Ta2PdSe6 [C2/m], sheet, 2 layers / DFT-LDA / N(E) within ~0.2 eV of E_F 0.145 states/eV per atom
AuCu3-type ScIn3, (111) surface, 5.1 Å thick / DFT (PBE) (remark: doubtful) / N(E) within ~0.2 eV of E_F 0.989 states/eV per atom
CuAl3 [C2/m], (010) surface, 4.2 Å thick / DFT (PBE) (remark: doubtful) / N(E) within ~0.2 eV of E_F 0.456 states/eV per atom
MnCo2Ge [Fm-3m], (110) surface, 8.0 Å thick / DFT (PBEsol) / N(E) within ~0.2 eV of E_F 0.721 states/eV per atom / spin polarisation near the Fermi level 19.12 % / largest local magnetic moment (spin contribution) 3.409 μ_B